Computed values

Mo₂NbTa₃W₂ [I4mm] by LDA → D(E) averaged from about 0.4 eV below to about 0.4 eV above E_F 0.724 states/eV per atom
BaN₈OSi₆ [Imm2], at 9 GPa by B3LYP → theoretical E_g (direct) 6.258 eV